Calculated properties

According to r2SCAN+rVV10+SOC, Zn5SSe3Te in R3m (remark: doubtful: it includes the strain energy of another functional's geometry) has a heat of formation of -0.8 eV per atom.

According to DFT-PBEsol, orthorhombic LaLuCr2CSi2 in Cmcm has a heat of formation of -0.5 eV per atom.

At the MACE-MPA-0 (machine-learned potential) level, tetragonal HfSc5Ru4Ni2 in I4/mmm shows a heat of formation of -0.6 eV per atom.

According to SG4, tetragonal Zr5Te4 in I4/m (remark: doubtful: it includes the strain energy of another functional's geometry) has a heat of formation of -0.9 eV per atom.

According to DFT-r2SCAN, UCu2P2 in P-3m1 (remark: doubtful: it includes the strain energy of another functional's geometry) has a heat of formation of -0.7 eV per atom.

According to PET-OMat-S (machine-learned potential), tetragonal Sc3Pt2In in P4/mmm has a heat of formation of -1.0 eV per atom.

According to DFT-HSE06, rhombohedral AgTlO2 in R-3m has a heat of formation of -0.4 eV per atom.

At the MACE-MPA-0 (machine-learned potential) level, MgNi2Te3 in P6322 shows a heat of formation of -0.3 eV per atom.

At the DFT (LDA) level, cubic AuGa2 in Fm-3m (remark: doubtful: it includes the strain energy of another functional's geometry) shows a heat of formation of -0.2 eV per atom.

At the PET-MAD-S 1.6 (machine-learned potential) level, hexagonal MgYCu in P-62m shows a heat of formation of -0.2 eV per atom.

According to DFT-PBEsol, monoclinic Ca4Zn2Cd2AsP3 in Pm has a heat of formation of -0.7 eV per atom.

According to PBEsol+D3(BJ), tetragonal SnGe4 in I41/a (remark: doubtful: it includes the strain energy of another functional's geometry) has a heat of formation of 0.0 eV per atom.

At the DFT (LDA) level, orthorhombic LaBi2Sb2 in Cmcm (remark: doubtful: it includes the strain energy of another functional's geometry) shows a heat of formation of -0.5 eV per atom.

At the PET-OMAD-S (machine-learned potential) level, monoclinic Ta3Mo3C4N2 in P2 shows a heat of formation of -0.6 eV per atom.

At the DFT-r2SCAN level, tetragonal Y4SnSiS2 in I-4m2 shows a heat of formation of -1.6 eV per atom.

At the DFT-PBEsol level, orthorhombic Na2LiNb3Rh3In3 in Imm2 shows a heat of formation of -0.1 eV per atom.